| crystal | case | method | static dielectric constant | experiment |
|---|---|---|---|---|
| B8 MgTe | ε_biax = +1.5% in the (0001) plane, all other strains zero | DFT (PBEsol) | 20.9 | unstrained MgTe (β, wurtzite, P63mc): static permittivity 6.1 |